{"compound": "Hg₃Pb₂S₂Te₃", "space_group": "Cm", "method": "DFT (r2SCAN)", "energy of formation [eV per atom]": -0.26}
{"compound": "ordered CaI₁.₅Br₀.₅", "space_group": "P3̄m1", "method": "DFT (r2SCAN)", "energy of formation [eV per atom]": -1.77}
{"compound": "CoTe₂Zn", "space_group": "P4̄m2", "method": "rVV10", "energy of formation [eV per atom]": -0.01}
{"compound": "AuGa₂Zn", "space_group": "Cmcm", "method": "hybrid DFT (HSE06)", "energy of formation [eV per atom]": -0.14}
{"compound": "PbTe₂Zn", "space_group": "C2/m", "method": "DFT (PBEsol)", "energy of formation [eV per atom]": -0.23}
{"compound": "Ac2SH4", "space_group": "R-3m", "method": "DFT (PBEsol)", "energy of formation [eV per atom]": -1.06}
{"compound": "Cd2Be3Te5", "space_group": "I-4m2", "method": "revTPSS", "remark": "doubtful: it includes the strain energy of another functional's geometry", "energy of formation [eV per atom]": -0.30}
{"compound": "CaCu4P2", "space_group": "R-3m", "method": "PBEsol+D3(BJ)", "remark": "doubtful: it includes the strain energy of another functional's geometry", "energy of formation [eV per atom]": -0.44}